Ba2 O10 Pb1 S1 Si2 (space group Pnma) by r2SCAN with spin–orbit coupling → VB spin splitting 0.00 meV, valence-band spin-splitting coefficient α 0.00 eV Å, energy separation of the spin-split conduction bands 0.00 meV, k-linear conduction-band spin-splitting coefficient 0.00 eV Å
Br$_4$SbTl (space group #15) by r2SCAN with spin–orbit coupling → VB spin splitting 0.00 meV, valence-band spin-splitting coefficient α 0.00 eV Å, energy separation of the spin-split conduction bands 0.00 meV, k-linear conduction-band spin-splitting coefficient 0.00 eV Å
Ag$_5$Br$_8$Ga (space group #119) by r2SCAN with spin–orbit coupling → VB spin splitting 48 meV, energy separation of the spin-split conduction bands 0.00 meV
CaLa$_2$O$_6$Pb (space group #146) by r2SCAN with spin–orbit coupling → VB spin splitting 0.00 meV, valence-band spin-splitting coefficient α 0.06 eV Å, energy separation of the spin-split conduction bands 0.00 meV
C$_{12}$H$_{11}$N$_5$O$_6$S (space group #2) by r2SCAN with spin–orbit coupling → VB spin splitting 0.00 meV, valence-band spin-splitting coefficient α 0.00 eV Å, energy separation of the spin-split conduction bands 0.00 meV, k-linear conduction-band spin-splitting coefficient 0.00 eV Å
Ag$_2$BaGeSSe$_3$ (space group #8) by r2SCAN with spin–orbit coupling → VB spin splitting 0.00 meV, valence-band spin-splitting coefficient α 0.09 eV Å, energy separation of the spin-split conduction bands 0.00 meV, k-linear conduction-band spin-splitting coefficient 0.09 eV Å
AlGeP (space group #156) by r2SCAN with spin–orbit coupling → VB spin splitting 0.00 meV, energy separation of the spin-split conduction bands 0.00 meV
HO$_5$PPd (space group #2) by r2SCAN with spin–orbit coupling → VB spin splitting 0.00 meV, valence-band spin-splitting coefficient α 0.00 eV Å, energy separation of the spin-split conduction bands 0.00 meV, k-linear conduction-band spin-splitting coefficient 0.00 eV Å
CoH$_8$Li$_5$ (space group #65) by r2SCAN with spin–orbit coupling → VB spin splitting 0.00 meV, valence-band spin-splitting coefficient α 0.00 eV Å, energy separation of the spin-split conduction bands 0.00 meV, k-linear conduction-band spin-splitting coefficient 0.00 eV Å
AtBr$_2$Rb (space group #166) by r2SCAN with spin–orbit coupling → VB spin splitting 0.00 meV, valence-band spin-splitting coefficient α 0.00 eV Å, energy separation of the spin-split conduction bands 0.00 meV, k-linear conduction-band spin-splitting coefficient 0.00 eV Å
O$_8$TlV$_2$Y (space group #119) by r2SCAN with spin–orbit coupling → VB spin splitting 0.00 meV, energy separation of the spin-split conduction bands 0.00 meV
MgSO$_4$·5H$_2$O (space group #2) by r2SCAN with spin–orbit coupling → VB spin splitting 0.00 meV, valence-band spin-splitting coefficient α 0.00 eV Å, energy separation of the spin-split conduction bands 0.00 meV, k-linear conduction-band spin-splitting coefficient 0.00 eV Å
B$_2$Bi$_2$CaO$_7$ (space group #62) by r2SCAN with spin–orbit coupling → VB spin splitting 0.00 meV, valence-band spin-splitting coefficient α 0.00 eV Å, energy separation of the spin-split conduction bands 0.00 meV, k-linear conduction-band spin-splitting coefficient 0.00 eV Å
perovskite LuGaO3 (space group Pnma) by r2SCAN with spin–orbit coupling → VB spin splitting 0.00 meV, valence-band spin-splitting coefficient α 0.00 eV Å, energy separation of the spin-split conduction bands 0.00 meV, k-linear conduction-band spin-splitting coefficient 0.00 eV Å
Ca3SiO4Cl2 (space group P21/c) by r2SCAN with spin–orbit coupling → VB spin splitting 0.00 meV, valence-band spin-splitting coefficient α 0.00 eV Å, energy separation of the spin-split conduction bands 0.00 meV, k-linear conduction-band spin-splitting coefficient 0.00 eV Å
Ag$_3$Co(NH$_3$)$_2$(CN)$_6$ (space group #15) by r2SCAN with spin–orbit coupling → VB spin splitting 0.00 meV, valence-band spin-splitting coefficient α 0.00 eV Å, energy separation of the spin-split conduction bands 0.00 meV, k-linear conduction-band spin-splitting coefficient 0.00 eV Å